Calculated properties

compound  symmetry  theory  lowest optical phonon at the zone centre (negative if imaginary) [cm⁻¹]
MnFe6  C2/m  MEAM (force field)  100.0